DFT results

Formula  Space group  System  Functional  Result
Ba2 Ga5 In1 Sr3  P-6m2, no. 187  -  DFT-HSE06  density of states within about 0.4 eV of the Fermi energy 0.526 states/eV per atom
chi-WCo3  -  Ga_Co, 5.56% Ga doping  DFT-r2SCAN  density of states within about 0.4 eV of the Fermi energy 0.628 states/eV per atom; spin polarization P close to the Fermi level 5.58 %; total magnetic moment per cell 8.258 μ_B; largest atomic spin magnetic moment 0.974 μ_B